Within transition-state theory on rev-vdW-DF2//r2SCAN+rVV10, bis(dimethylamino)dimethylsilane adsorbed on a-TiO$_2$ slab with 4.1 surface OH per nm² (1.46 nm² cell) (remark: not checked against measurements; one patch of a glass that a learned potential made) is found to have an Arrhenius activation energy of molecular desorption at 250 °C of 0.99 eV, a 150 °C rate constant for desorption as the intact molecule, as log10(k/s⁻¹) of 8.9, a 250 °C rate constant for desorption as the intact molecule, as log10(k/s⁻¹) of 11.1 and a 350 °C rate constant for desorption as the intact molecule, as log10(k/s⁻¹) of 12.7.

MoOCl4 adsorbed on bare Co(0001) surface (0.84 nm² cell) was studied in transition-state theory on r2SCAN+rVV10 (remark: the adsorbed molecule has a nearly broken bond), where its Arrhenius activation energy of molecular desorption at 250 °C equals 4.27 eV, its log10 of the attempt frequency for molecular desorption in s⁻¹ at 250 °C equals 17.1, its 150 °C rate constant for desorption as the intact molecule, as log10(k/s⁻¹) equals -33.8, its 250 °C rate constant for desorption as the intact molecule, as log10(k/s⁻¹) equals -24.0, its 350 °C rate constant for desorption as the intact molecule, as log10(k/s⁻¹) equals -17.4 and its 450 °C rate constant for desorption as the intact molecule, as log10(k/s⁻¹) equals -12.7.

Tris(acetylacetonato)iridium adsorbed on a full inhibitor layer of (dimethylamino)trimethylsilane (bound by SiMe3(NMe2) + H* → SiC3H9* + C2H7N; 0.7 per nm²) on SiOCH, modeled as methylated amorphous SiO$_2$ with 2.8 Si-CH$_3$ and 1.4 OH per nm² (1.45 nm² cell) was studied in transition-state theory on ωB97M-V//r2SCAN+rVV10 (remark: not checked against measurements; crowded by its periodic images; one patch of a glass that a learned potential made; the slab may have a lower form; with estimated vibrations), where its Arrhenius activation energy of molecular desorption at 250 °C equals 1.05 eV, its 150 °C rate constant for desorption as the intact molecule, as log10(k/s⁻¹) equals 6.4, its 250 °C rate constant for desorption as the intact molecule, as log10(k/s⁻¹) equals 8.8 and its 350 °C rate constant for desorption as the intact molecule, as log10(k/s⁻¹) equals 10.4.

Within transition-state theory on rev-vdW-DF2//r2SCAN+rVV10, triethylaluminium adsorbed on a full inhibitor layer of aniline (bound by aniline → C6H6N* + ½ H2; 2.0 per nm²), less one molecule per cell, on bare W(110) surface (1.48 nm² cell) (remark: not checked against measurements; with estimated vibrations) is found to have an Arrhenius activation energy of molecular desorption at 250 °C of 2.20 eV, a 150 °C rate constant for desorption as the intact molecule, as log10(k/s⁻¹) of -5.8, a 250 °C rate constant for desorption as the intact molecule, as log10(k/s⁻¹) of -0.8 and a 350 °C rate constant for desorption as the intact molecule, as log10(k/s⁻¹) of 2.6.

RuO4 adsorbed on a full inhibitor layer of pyridine (bound by pyridine → C5H4N* + ½ H2; 4.5 per nm²), less one molecule per cell, on bare (100) face of TiN (1.78 nm² cell) was studied in transition-state theory on optB88-vdW//r2SCAN+rVV10 (remark: not checked against measurements; its electronic state is in doubt; with estimated vibrations), where its Arrhenius activation energy of molecular desorption at 250 °C equals 5.00 eV, its 150 °C rate constant for desorption as the intact molecule, as log10(k/s⁻¹) equals -41.8, its 250 °C rate constant for desorption as the intact molecule, as log10(k/s⁻¹) equals -30.4 and its 350 °C rate constant for desorption as the intact molecule, as log10(k/s⁻¹) equals -22.7.

Within transition-state theory on rev-vdW-DF2//r2SCAN+rVV10, Hf(NO3)4 adsorbed on a full inhibitor layer of butanethiol (bound by BuSH → C4H9S* + ½ H2; 5.7 per nm²) on bare Ru(0001) surface (1.57 nm² cell) (remark: not checked against measurements; the adsorbed precursor is ionized, so this holds only at about one per cell; with estimated vibrations) is found to have an Arrhenius activation energy of molecular desorption at 250 °C of 0.68 eV, a 150 °C rate constant for desorption as the intact molecule, as log10(k/s⁻¹) of 9.5, a 250 °C rate constant for desorption as the intact molecule, as log10(k/s⁻¹) of 11.1 and a 350 °C rate constant for desorption as the intact molecule, as log10(k/s⁻¹) of 12.1.

Within transition-state theory on rev-vdW-DF2//r2SCAN+rVV10, (diethylamino)trimethylsilane adsorbed on amorphous Si$_3$N$_4$ film surface with NH$_2$ and NH site densities of 4.3 and 4.3 nm⁻², respectively (1.16 nm² cell) (remark: not checked against measurements; one patch of a glass that a learned potential made; the slab has a lower form) is found to have an Arrhenius activation energy of molecular desorption at 250 °C of 0.60 eV, a 150 °C rate constant for desorption as the intact molecule, as log10(k/s⁻¹) of 10.9 and a 250 °C rate constant for desorption as the intact molecule, as log10(k/s⁻¹) of 12.3.

Within transition-state theory on r2SCAN+rVV10, MoO2Cl2 adsorbed on a full inhibitor layer of methanethiol (bound by MeSH → CH3S* + ½ H2; 7.8 per nm²) on bare Mo(110) surface (1.54 nm² cell) (remark: not checked against measurements; the adsorbed precursor is ionized, so this holds only at about one per cell; with estimated vibrations) is found to have an Arrhenius activation energy of molecular desorption at 400 °C of 1.05 eV, a log10 of the attempt frequency for molecular desorption in s⁻¹ at 400 °C of 16.4, a 250 °C rate constant for desorption as the intact molecule, as log10(k/s⁻¹) of 6.3, a 400 °C rate constant for desorption as the intact molecule, as log10(k/s⁻¹) of 8.6 and a 550 °C rate constant for desorption as the intact molecule, as log10(k/s⁻¹) of 10.0.

Within transition-state theory on optB88-vdW//r2SCAN+rVV10, tetrakis(dimethylamido)hafnium adsorbed on a full inhibitor layer of (dimethylamino)trimethylsilane (bound by SiMe3(NMe2) → SiC5H14N* + ½ H2; 1.8 per nm²), less one molecule per cell, on bare Pt(111) surface (1.67 nm² cell) (remark: not checked against measurements; with estimated vibrations) is found to have an Arrhenius activation energy of molecular desorption at 250 °C of 2.93 eV, a 150 °C rate constant for desorption as the intact molecule, as log10(k/s⁻¹) of -11.9, a 250 °C rate constant for desorption as the intact molecule, as log10(k/s⁻¹) of -5.2 and a 350 °C rate constant for desorption as the intact molecule, as log10(k/s⁻¹) of -0.7.

Butanethiol adsorbed on monoclinic ZrO$_2$($\bar{1}$11), hydroxylated (4.5 bridging OH per nm²) (1.33 nm² cell) was studied in transition-state theory on rev-vdW-DF2//r2SCAN+rVV10 (remark: not checked against measurements; includes a rearrangement of the surface), where its Arrhenius activation energy of molecular desorption at 250 °C equals 0.92 eV, its 150 °C rate constant for desorption as the intact molecule, as log10(k/s⁻¹) equals 6.8, its 250 °C rate constant for desorption as the intact molecule, as log10(k/s⁻¹) equals 8.9, its 350 °C rate constant for desorption as the intact molecule, as log10(k/s⁻¹) equals 10.3 and its 450 °C rate constant for desorption as the intact molecule, as log10(k/s⁻¹) equals 11.3.

Tetrakis(dimethylamido)hafnium adsorbed on a full inhibitor layer of butanethiol (bound by BuSH + OH* → C4H9S* + H2O; 3.1 per nm²), less one molecule per cell, on a-Ta$_2$O$_5$ slab with 4.7 surface OH per nm² (1.27 nm² cell) was studied in transition-state theory on optB88-vdW//r2SCAN+rVV10 (remark: not checked against measurements; one patch of a glass that a learned potential made; the slab has a lower form; with estimated vibrations), where its Arrhenius activation energy of molecular desorption at 250 °C equals 1.51 eV, its 150 °C rate constant for desorption as the intact molecule, as log10(k/s⁻¹) equals 5.8, its 250 °C rate constant for desorption as the intact molecule, as log10(k/s⁻¹) equals 9.2 and its 350 °C rate constant for desorption as the intact molecule, as log10(k/s⁻¹) equals 11.6.

MoO2Cl2 adsorbed on a full inhibitor layer of butylamine (bound by BuNH2 + OH* → C4H10N* + H2O; 3.6 per nm²), less one molecule per cell, on a-Al$_2$O$_3$ slab with 7.2 surface OH per nm² (1.11 nm² cell) was studied in transition-state theory on optB88-vdW//r2SCAN+rVV10 (remark: not checked against measurements; one patch of a glass that a learned potential made; the slab has a lower form; with estimated vibrations), where its Arrhenius activation energy of molecular desorption at 400 °C equals 1.23 eV, its 250 °C rate constant for desorption as the intact molecule, as log10(k/s⁻¹) equals 6.0, its 400 °C rate constant for desorption as the intact molecule, as log10(k/s⁻¹) equals 8.7 and its 550 °C rate constant for desorption as the intact molecule, as log10(k/s⁻¹) equals 10.3.

RuO4 adsorbed on a full inhibitor layer of pivalic acid (bound by tBuCOOH → C5H9O2* + ½ H2; 3.4 per nm²) on bare Cu(111) surface (1.48 nm² cell) was studied in transition-state theory on r2SCAN+rVV10 (remark: not checked against measurements; the inhibitors move aside, over an unknown barrier; with estimated vibrations), where its Arrhenius activation energy of molecular desorption at 250 °C equals 3.63 eV, its log10 of the attempt frequency for molecular desorption in s⁻¹ at 250 °C equals 17.0, its 150 °C rate constant for desorption as the intact molecule, as log10(k/s⁻¹) equals -26.2, its 250 °C rate constant for desorption as the intact molecule, as log10(k/s⁻¹) equals -17.9 and its 350 °C rate constant for desorption as the intact molecule, as log10(k/s⁻¹) equals -12.3.

MoO2Cl2 adsorbed on bare TiC(100) (1.21 nm² cell) was studied in transition-state theory on optB88-vdW//r2SCAN+rVV10 (remark: not checked against measurements), where its Arrhenius activation energy of molecular desorption at 250 °C equals 3.28 eV, its 150 °C rate constant for desorption as the intact molecule, as log10(k/s⁻¹) equals -19.6, its 250 °C rate constant for desorption as the intact molecule, as log10(k/s⁻¹) equals -12.1, its 350 °C rate constant for desorption as the intact molecule, as log10(k/s⁻¹) equals -7.1 and its 450 °C rate constant for desorption as the intact molecule, as log10(k/s⁻¹) equals -3.5.

HfI4 adsorbed on a full inhibitor layer of butylphosphonic acid (bound by BuPO3H2 + OH* → PC4H10O3* + H2O; 3.3 per nm²) on a-HfO$_2$ slab with 6.7 surface OH per nm² (1.19 nm² cell) was studied in transition-state theory on ωB97M-V//r2SCAN+rVV10 (remark: not checked against measurements; one patch of a glass that a learned potential made; with estimated vibrations), where its Arrhenius activation energy of molecular desorption at 250 °C equals 0.63 eV, its 150 °C rate constant for desorption as the intact molecule, as log10(k/s⁻¹) equals 10.3, its 250 °C rate constant for desorption as the intact molecule, as log10(k/s⁻¹) equals 11.7 and its 350 °C rate constant for desorption as the intact molecule, as log10(k/s⁻¹) equals 12.7.

Within transition-state theory on r2SCAN+rVV10, MoF6 adsorbed on Cu native-oxide surrogate, Cu$_2$O(100) with 5.6 bridging OH per square nanometer (1.43 nm² cell) (remark: not checked against measurements; a structure isn't fully relaxed; an electron probably moves on adsorption; the adsorbed molecule is an ion) is found to have an Arrhenius activation energy of molecular desorption at 250 °C of 1.83 eV, a log10 of the attempt frequency for molecular desorption in s⁻¹ at 250 °C of 14.9, a 150 °C rate constant for desorption as the intact molecule, as log10(k/s⁻¹) of -7.0, a 250 °C rate constant for desorption as the intact molecule, as log10(k/s⁻¹) of -2.8, a 350 °C rate constant for desorption as the intact molecule, as log10(k/s⁻¹) of 0.1 and a 450 °C rate constant for desorption as the intact molecule, as log10(k/s⁻¹) of 2.1.

Within transition-state theory on rev-vdW-DF2//r2SCAN+rVV10, tetrakis(dimethylamido)hafnium adsorbed on a full inhibitor layer of ethanol (bound by EtOH + OH* → C2H5O* + H2O; 3.4 per nm²), less one molecule per cell, on amorphous MoO$_3$ surface bearing 4.1 OH groups per square nanometer, a model of the native oxide on Mo metal (1.46 nm² cell) (remark: not checked against measurements; a structure isn't fully relaxed; its electronic state is in doubt; one patch of a glass that a learned potential made; with estimated vibrations) is found to have an Arrhenius activation energy of molecular desorption at 250 °C of 1.66 eV, a 150 °C rate constant for desorption as the intact molecule, as log10(k/s⁻¹) of 0.6, a 250 °C rate constant for desorption as the intact molecule, as log10(k/s⁻¹) of 4.4 and a 350 °C rate constant for desorption as the intact molecule, as log10(k/s⁻¹) of 7.0.